Simulation summary

antiferrodistortive SrTiO₃, (100) surface, film thickness 11.1 Å
functional: rigid-ion Morse (force field)
remark: doubtful
surface energy: 1.66 J m-2